- P on S's site beside a vacancy of S across the layer in free-standing monolayer 2H-WS2: rev-vdW-DF2 q at EF = E_VBM + Eg/2 -1 e
- hydrogen atom replacing tellurium in a free-standing 2H-MoTe2 monolayer: r2SCAN+rVV10 q at EF = E_VBM + Eg/2 0.00 e
- Bi on Ga's site in free-standing monolayer GaS: r2SCAN+rVV10 q at EF = E_VBM + Eg/2 0.00 e
- Al adatom on free-standing monolayer h-BN: HSE06 hybrid DFT q at EF = E_VBM + Eg/2 0.00 e, q_max (stable charge states) 1 e, most negative stable charge state -1 e
- substitutional chlorine on the sulfur sublattice of an unsupported 2H-MoS2 monolayer at 4% tensile biaxial strain: dielectric-dependent range-separated hybrid r2SCAN q at EF = E_VBM + Eg/2 1 e, q_max (stable charge states) 1 e, most negative stable charge state 0.00 e
- interstitial Pt inside the layer in free-standing monolayer 2H-WSe2: r2SCAN+rVV10 q at EF = E_VBM + Eg/2 0.00 e
- O2 on S's site in free-standing monolayer 1T-SnS2: r2SCAN+rVV10 q at EF = E_VBM + Eg/2 0.00 e
- CH occupying one S site in an unsupported 1T-phase HfS2 monolayer: r2SCAN+rVV10 q at EF = E_VBM + Eg/2 -1 e
- Ti_Mo–H_ad complex in free-standing monolayer 2H-MoSe2: rev-vdW-DF2 q at EF = E_VBM + Eg/2 -1 e
- I on Se's site in free-standing monolayer InSe: HSE06 hybrid DFT q at EF = E_VBM + Eg/2 1 e, q_max (stable charge states) 1 e, most negative stable charge state -1 e
- N on Se's site in free-standing monolayer SnSe (puckered): dielectric-dependent range-separated hybrid r2SCAN (remark: a charge is only barely stable) q at EF = E_VBM + Eg/2 -1 e, q_max (stable charge states) 1 e, most negative stable charge state -2 e
- Pd atom adsorbed on the surface of a freestanding 1T-PtSe2 monolayer: HSE06 hybrid DFT q at EF = E_VBM + Eg/2 0.00 e, q_max (stable charge states) 1 e, most negative stable charge state 0.00 e
- tellurium ad-atom on a single freestanding sheet of 2H-phase WTe2: dielectric-dependent range-separated hybrid r2SCAN (remark: a charge is only barely stable) q at EF = E_VBM + Eg/2 0.00 e, q_max (stable charge states) 0.00 e, most negative stable charge state -1 e
- substitutional F on the S site in freestanding 1T-ZrS2 monolayer: dielectric-dependent range-separated hybrid r2SCAN q at EF = E_VBM + Eg/2 1 e, q_max (stable charge states) 1 e, most negative stable charge state 0.00 e
- adatom of S on the S face on free-standing monolayer WSSe (Janus 2H): HSE06 hybrid DFT q at EF = E_VBM + Eg/2 0.00 e, one and only stable charge state 0.00 e
- free-standing Janus MoSSe ML (2H) containing Cl at one Se site: HSE06 hybrid DFT (remark: a further charge may be stable) q at EF = E_VBM + Eg/2 1 e, q_max (stable charge states) 1 e, most negative stable charge state 0.00 e